Simulation summary

Crystal & Case & Functional & Remark & (0/-1) charge-transition level measured from the valence-band top of bixbyite In$_2$O$_3$ [eV] & (-1/-2) charge-transition level measured from the valence-band top of bixbyite In$_2$O$_3$ [eV] \\
\hline
interstitial oxygen close to the interface of amorphous Al$_2$O$_3$ with the (001) face of In$_2$O$_3$ in the bixbyite structure & 0.4 Å into the amorphous Al2O3 from interface 2, bonded to 2 Al + 1 In at charge +2, bonded to 4 Al at charge -2 & TASK & one site in one model; a metastable level in HSE06; the defect moves or rebonds away from this site; its depth differs with its charge; the same calculation in HSE06 missed its lab check & 1.66 & 1.61 \\